Computed values

We ran r2SCAN on an O atom (bonded to 2 In and 2 Ga; 2.79 Å from the defect) at an O vacancy with one H 3.6 Å away (charge -1; as H on metal; the missing O was bonded to 3 In and 1 Ga; the metals nearest to the vacant site are Ga at 1.3 Å, In at 1.7 Å, In at 2.6 Å, In at 2.6 Å and In at 3.7 Å) in In-Ga-O in the amorphous phase (In:Ga at. ratio 3:1) (remark: such values missed their lab check; a learned potential made the glass; metals trap two of the electrons, and in HSE06 such forms are almost never as stable as charge +1) and found that its quadrupole coupling C_Q of ¹⁷O is -2.18 MHz and its field-gradient asymmetry η is 0.65. We ran LAK on r²SCAN geometries on an O atom (bonded to 2 In and 1 Ga; to 3 In and 1 Ga without the defect; 3.14 Å from the defect) at an O vacancy with one H 3.1 Å away (charge -1; as H on metal; the missing O was bonded to 1 In, 2 Ga and 1 Zn; the metals nearest to the vacant site are Zn at 1.6 Å, In at 2.0 Å, Ga at 2.3 Å, In at 3.2 Å and Ga at 3.4 Å) in amorphous InGaZnO4 of low density (5.24 g/cm³) (remark: such values missed their lab check; a learned potential made the glass; it may ionize in a larger cell; metals trap two of the electrons, and in HSE06 such forms are almost never as stable as charge +1) and found that its quadrupole coupling C_Q of ¹⁷O is 4.21 MHz. We ran LAK on r²SCAN geometries on an O atom (neighbours Ga at 1.85 Å (which has 4 O), Ga at 1.89 Å (5 O), Ga at 1.94 Å (5 O); 2.37 Å from the defect) at an O vacancy with one H 4.3 Å away (charge +1; as H on metal; the missing O was bonded to 1 In and 2 Ga; the metals nearest to the vacant site are Ga at 1.9 Å, In at 2.0 Å, Ga at 2.3 Å, In at 2.9 Å and Ga at 3.5 Å) in In-Ga-O in the amorphous phase (In:Ga at. ratio 1:2) (remark: such values missed their lab check; a learned potential made the glass) and found that its quadrupole coupling C_Q of ¹⁷O is 5.37 MHz and its field-gradient asymmetry η is 0.38. We ran r2SCAN on an O atom (bonded to 1 Ga and 2 Zn; 3.83 Å from the defect) at an O vacancy (charge 0; the missing O was bonded to 1 Ga and 2 Zn; nearest metals Ga at 1.4 Å, Zn at 1.5 Å, Zn at 1.8 Å, Ga at 3.3 Å and Ga at 3.4 Å) in Ga-Zn-O in the amorphous phase (Ga:Zn at. ratio 1:1) (remark: such values missed their lab check; a learned potential made the glass) and found that its quadrupole coupling C_Q of ¹⁷O is 4.21 MHz and its field-gradient asymmetry η is 0.65.